Computed values

triclinic Nb₁₆Ca₆TlRbO₃₂ (P1)
functional: GGA-PBEsol
bulk elastic modulus: 138 GPa

tetragonal Ca₃CsSiAs (P4/nmm)
functional: r²SCAN
bulk elastic modulus: 26 GPa

T′-CuLa₂O₄ (I4/mmm)
functional: r2SCAN+U+rVV10
bulk elastic modulus: 143 GPa
measured: CuLa2O4 (Cmce): bulk modulus = 113 GPa (single crystal, 297 K, from measured elastic stiffnesses, parallelepiped resonance)

tetragonal IrRb₈Si₄₅ (P-4m2)
functional: r²SCAN
bulk elastic modulus: 77 GPa

tetragonal ordered Ba₀.₅Ca₀.₅F₂ (I4₁/amd)
functional: r2SCAN+U
bulk elastic modulus: 72 GPa

orthorhombic LaSiN₂ (Cmce)
functional: r²SCAN
bulk elastic modulus: 136 GPa

tetragonal RuSrLi₂Si (P4/nmm)
functional: r²SCAN
bulk elastic modulus: 35 GPa

monoclinic BiKTeS (P2₁/m)
functional: r2SCAN+rVV10
bulk elastic modulus: 34 GPa

Mg2TlSn2As5 (C2)
functional: r²SCAN
bulk elastic modulus: 51 GPa

W4Te7Se (P63mc)
functional: r2SCAN+rVV10
bulk elastic modulus: 41 GPa

orthorhombic CdCu₂SiTe₄ (Pmn2₁)
functional: r²SCAN
bulk elastic modulus: 53 GPa

orthorhombic Ru₂CdPbO₇ (Imma)
functional: r²SCAN
bulk elastic modulus: 160 GPa

rhombohedral La₂Sr₂SiTe₂Se (R-3m)
functional: r2SCAN+rVV10
bulk elastic modulus: 49 GPa

quadruple perovskite YCu3Fe4O12 (Im-3)
functional: r2SCAN+U
bulk elastic modulus: 211 GPa

trigonal Sc₂CsSe₃ (P-3m1)
functional: r²SCAN
bulk elastic modulus: 52 GPa

tetragonal HgMgAgTlSe₄ (I-4)
functional: r²SCAN
bulk elastic modulus: 48 GPa

orthorhombic Mg₂GeTe₄ (Pnma)
functional: r2SCAN+rVV10
bulk elastic modulus: 38 GPa

Zr9Au4C6 (I4/mmm)
functional: r²SCAN
bulk elastic modulus: 186 GPa

trigonal Au₂CaRbAs₂ (P-3m1)
functional: r²SCAN
bulk elastic modulus: 49 GPa

monoclinic MoSiO₆P (C2/c)
functional: r2SCAN+U+rVV10
bulk elastic modulus: 82 GPa

Ta3Co2Au3 (P2/m)
functional: r²SCAN
bulk elastic modulus: 189 GPa

tetragonal V₄Ca₄Na₅O₁₇ (I-4)
functional: r2SCAN+U
bulk elastic modulus: 68 GPa

monoclinic SnSe₂ (P2/m)
functional: r2SCAN+rVV10
bulk elastic modulus: 37 GPa

Zn3TeO4F4 (P2/m)
functional: r2SCAN+rVV10
bulk elastic modulus: 137 GPa

trigonal Zr₂RbN₃ (P-3m1)
functional: r²SCAN
bulk elastic modulus: 136 GPa

GaSbTe (Pnma)
functional: r²SCAN
bulk elastic modulus: 18 GPa

HfNb2C3 (P63/mmc)
functional: r²SCAN
bulk elastic modulus: 287 GPa

monoclinic Mo₆HfS₁₄I₄Br₂Cl₆ (C2/m)
functional: r2SCAN+rVV10
bulk elastic modulus: 23 GPa

Ti2CoAl3 (P63/mmc)
functional: r²SCAN
bulk elastic modulus: 135 GPa

tetragonal Al₃CuPr (I4mm)
functional: r²SCAN
bulk elastic modulus: 89 GPa

CuPt-ordered In₀.₅Ga₀.₅P (R3m)
functional: r2SCAN+rVV10
bulk elastic modulus: 78 GPa

cubic AlNi₆Nb (Pm-3m)
functional: r²SCAN
bulk elastic modulus: 217 GPa